trigonal C4Hf2SiTi (space group P3m1) / DSH / calculated widest gap near the Fermi level 1.561 eV / calculated gap between filled and empty levels 1.561 eV
rhombohedral S2Sb2Te (space group R3m), substitutional germanium on the antimony site (Ge_Sb) (next to 3 S and 3 Te), 1 in 14 / HSE06+D3(BJ) (remark: doubtful: the cells may differ in a second way, such as a distortion that only some of them made, so their differences needn't come from the stated change) / calculated widest gap near the Fermi level 1.017 eV / calculated gap between filled and empty levels 0.000 eV